Calculated properties

At the r2SCAN+U level, Ag2ZnMnO4 (P2/c) shows a mean atomic volume of 12.0 Å³ per atom.
According to r²SCAN, ZrTiCu (I4mm) has a mean atomic volume of 17.2 Å³ per atom.